Calculated properties

crystal & case & functional & remark & infrared intensity (per cell, field normal to the surface) [km/mol] \\
\hline
(10$\bar{1}$0) surface of AlN with one OH group bonded to each outermost aluminum and one hydrogen atom to each outermost nitrogen & band of the Si-O stretch of O bonded to Al and Si (mixed with the Al-O stretch of O bonded to Al and Si; one mode per cell) at the reacting site after the step O-H* + SiMe3(NMe2) → O-SiMe3* + HNMe2, 0.9 nm² cell & r2SCAN+rVV10 & not checked against measurements; the product may have lower forms & 240 \\
β-Si3N4(0001) with 6.0 NH2 and 6.0 NH per nm² & band of the symmetric N-C stretch of CH3 bonded to N (one mode per cell) at the reacting site after the step N-Hf(NH2)(NMe2)2* + NH3 → N-Hf(NH2)2(NMe2)* + HNMe2 (earlier: Hf(NMe2)4 binds at N-H and loses NMe2 as HNMe2, then NH3 replaces the grafted group's NMe2 with NH2, releasing HNMe2), 1.5 nm² cell & DFT-PBEsol & not checked against measurements; another conformer than in r2SCAN+rVV10; the product may have lower forms & 5.0 \\
amorphous SiO2 with 4.1 OH per nm² & band of the umbrella of CH3 bonded to C (mixed with the wag of CH2 bonded to C and N; 2 modes per cell) at the reacting site before the step (O)2Hf(NEtMe)2* + H2O → (O)2Hf(NEtMe)(OH)* + HNEtMe (earlier: Hf(NEtMe)4 binds at O-H and loses NEtMe as HNEtMe, then the grafted group loses NEtMe as HNEtMe to another O-H), 1.5 nm² cell & rev-vdW-DF2 & not checked against measurements; one small patch, and a learned potential made the glass & 5.7 \\
Si(110) with adsorbed H covering the rest of the surface & band of the scissor of SiH2 bonded to Ge and Si (one mode per cell) at the reacting site after the step Si2H6(g) → Si2H5* + H* (at two bonded surface atoms (bare Si and bare Ge)), 1.3 nm² cell & rev-vdW-DF2 & not checked against measurements; the product may have lower forms & 7.0 \\
Mo(110) with no preadsorbed species & band of the scissor of CH2 bonded to C and Zn (one mode per cell) at the reacting site after the step ZnEt2 → ZnEt* + Et*, 1.1 nm² cell & rev-vdW-DF2 & not checked against measurements; the product may have lower forms & 0.6 \\
($\bar{1}$11) facet of monoclinic HfO$_2$ hydroxylated to 2.3 terminal and 2.3 bridging OH sites per nm² & band of the bend of CH bonded to two C and Hf (mixed with the C-C stretch of CH bonded to two C and Hf; the 3rd highest in wavenumber of 6 such; 4 modes per cell) at the reacting site after the step O-H* + HfCp2Cl2 → O-Hf(C5H5)2Cl* + HCl, 1.3 nm² cell & r2SCAN+rVV10 & not checked against measurements; the product may have lower forms & 2.0 \\
Ru(0001) with no preadsorbed species & band of the rock of CH3 bonded to N (the highest in wavenumber of 3 such; one mode per cell) at the reacting site before the step NMe2* → NMe* + CH3* (earlier: NMe2 is adsorbed alone), 1.0 nm² cell & rev-vdW-DF2 & not checked against measurements & 3.5 \\
H$_2$S-covered zinc-blende ZnS(110) (one molecule per topmost Zn, degree of dissociation into SH and H equal to 1/3) & band of the antisymmetric C-H stretch of CH3 bonded to Si (6 modes per cell) at the reacting site after the step S-H* + SiMe3(NMe2) → S-SiMe3* + HNMe2, 1.2 nm² cell & DFT-PBEsol & not checked against measurements; the product may have lower forms & 2.0 \\
hydroxylated α-Al$_2$O$_3$(1$\bar{1}$02) (4.1 terminal OH/nm², 4.1 bridging OH/nm²) & band of the antisymmetric deformation of CH3 bonded to Si (6 modes per cell) at the reacting site after the step O-H* + SiMe3(NMe2) → O-SiMe3* + HNMe2, 1.2 nm² cell & rev-vdW-DF2 & not checked against measurements; the product may have lower forms & 6.0 \\
amorphous InGaZnO$_4$ surface with 6.9 OH groups per nm² & band of the O-H stretch of OH bonded to Ga (one mode per cell) at the reacting site after the step O-SiH3* + H2O → O-SiH2(OH)* + H2 (earlier: SiH3(NiPr2) binds at O-H and loses NiPr2 as HNiPr2), 1.2 nm² cell & r2SCAN+rVV10 & not checked against measurements; one small patch, and a learned potential made the glass; the product may have lower forms & 2.6 \\
Ir(111) with no preadsorbed species & band of the rock of CH3 bonded to N (the highest in wavenumber of 3 such; one mode per cell) at the reacting site after the step SiMe3* → SiMe2* + Me* (earlier: SiMe3(NMe2) dissociates at its bond to NMe2), 1.0 nm² cell & r2SCAN+rVV10 & not checked against measurements; the product may have lower forms & 0.7 \\
OH-terminated wurtzite ZnO(0001) (5.6 bridging OH nm⁻²) & band of the Mo-O stretch of OH bonded to Mo and Zn (mixed with the skeletal bend at Zn bonded to four O; one mode per cell) at the reacting site after the step O-H* + MoO2Cl2 → O-MoO2Cl* + HCl, 1.1 nm² cell & r2SCAN+rVV10 & not checked against measurements; the slab has an unscreened polarization field; the product may have lower forms & 0.0 \\
clean (001) surface of Si$_{0.25}$Ge$_{0.75}$, 2×1-reconstructed & band of the Si-H stretch of SiH bonded to two Cl and Si (one mode per cell) at the reacting site after the step SiH2Cl2(g) → SiHCl2* + H* (at the two atoms of one dimer (bare Si and bare Si)), 2.5 nm² cell & rev-vdW-DF2 & not checked against measurements; the product may have lower forms & 0.9 \\